Zr3N2 in R-3m was studied in r2SCAN, where its mass per unit volume equals 6.883 g/cm^3, its average nearest-neighbor distance equals 2.297 Å, its unit cell dimension a equals 3.265 Å, its lattice constant c equals 23.65 Å and its mean distance between the Zr site and its first-shell neighbors equals 2.298 Å. LuCaS2 in P4/mmm was studied in r2SCAN (remark: without LO-TO splitting), where its highest Γ-point phonon frequency equals 335 cm^-1. Within r2SCAN, ZnLaSi in P-6m2 is found to have a DOS near E_F (about ±0.2 eV) of 0.676 states/eV per atom, a mean magnitude of the group velocity on the Fermi surface of 3.395 10⁵ m/s, a ħω_p (directional average) of 3.426 eV, a Drude ħω_p (ab-plane component) of 3.664 eV, a c-axis unscreened plasma energy of 2.892 eV and a mean ρ_0 × λ over crystal directions of 18.48 10⁻¹⁶ Ω m². Within PBEsol, Hf2Si3C5 in I-4m2 is found to have a DOS near E_F (about ±0.2 eV) of 0.091 states/eV per atom, a VRH shear modulus G of 56.70 GPa, a VRH Young's modulus of 154.5 GPa, a C11 of 365.4 GPa, a C12 of 47.71 GPa and a C13 of 136.4 GPa. Within r2SCAN, ZrWGeSi3 in P4mm (on the lattice of TaWGeSi3) is found to have a DOS near E_F (about ±0.2 eV) of 0.281 states/eV per atom, a ħω_p (directional average) of 4.760 eV, a Drude ħω_p (ab-plane component) of 5.166 eV, a c-axis unscreened plasma energy of 3.822 eV, a mean ρ_0 × λ over crystal directions of 15.31 10⁻¹⁶ Ω m² and a resistivity–mean free path product in the basal plane of 13.29 10⁻¹⁶ Ω m². Al4P2AsSb in R3m was studied in PBEsol, where its lowest q = 0 optical phonon frequency ν_opt (minus sign if imaginary) equals 48.72 cm^-1, its mean phonon thermal conductivity κ_ph at a temperature of 300 K equals 22.42 W m-1 K-1, its in-plane (⊥ c) lattice thermal conductivity at 300 K equals 28.35 W m-1 K-1 and its isotropic average of the lattice thermal conductivity tensor at 300 K in the absence of isotopic disorder equals 22.56 W m-1 K-1. Within r2SCAN, ZrHf5O6 in P-6 (+3% shear strain between [1-100] and [0001]) (remark: without LO-TO splitting) is found to have a highest Γ-point phonon frequency of 555 cm^-1. HfRb2Cl4Br2 in I4/m was studied in r2SCAN, where its unit cell dimension a equals 7.292 Å, its lattice constant c equals 10.66 Å, its mass per unit volume equals 3.814 g/cm^3 and its average nearest-neighbor distance equals 2.715 Å. Within HSE03+SOC, AlZnAuTi in F-43m is found to have an average volume per atom of 15.8 Å3/atom. Within HSE06, Sn2ZnBeAs4 in I-42m is found to have a computed bandgap energy of 0.81 eV. Ru2AlGe in P4/mmm was studied in LDA, where its average volume per atom equals 12.9 Å3/atom. IrB in P63/mmc was studied in WC (remark: without LO-TO splitting), where its highest Γ-point phonon frequency equals 650 cm^-1.